First-principles data

orthorhombic CaSnO3 by r²SCAN+U → ΔH_f -2.6 eV/atom
monoclinic ordered VTe0.5Se1.5 [Pm, #6] by r²SCAN+rVV10 → ΔH_f -0.8 eV/atom
orthorhombic Cu2ZnSiS4 [Pmn2_1, #31] by HSE06 → ΔH_f -0.7 eV/atom
Li3Rh2Ga [Fddd] by r2SCAN → ΔH_f -0.4 eV/atom